Compound; Space group; Functional; Heat of formation [eV per atom]
VSiW; I4mm; DFT (r2SCAN); -0.21